PET-MAD-S 1.6 (machine-learned potential) run on cubic Ga₃Te₄ (space group Fd3̄m, cubic) finished: shear modulus (VRH average) = 13.24 GPa, polycrystalline Young's modulus (Hill) = 36.22 GPa, elastic stiffness coefficient c11 = 52.32 GPa, elastic stiffness coefficient c12 = 42.67 GPa, elastic stiffness coefficient c44 = 25.27 GPa, Hill-averaged Poisson ratio = 0.368
PET-OMat-S (machine-learned potential) run on rhombohedral Ni₃SO₆ (space group R3, rhombohedral) finished: shear modulus (VRH average) = 81.10 GPa, polycrystalline Young's modulus (Hill) = 207.6 GPa, elastic stiffness coefficient c11 = 312.7 GPa, elastic stiffness coefficient c12 = 126.9 GPa, elastic stiffness coefficient c13 = 77.61 GPa, elastic stiffness coefficient c33 = 248.0 GPa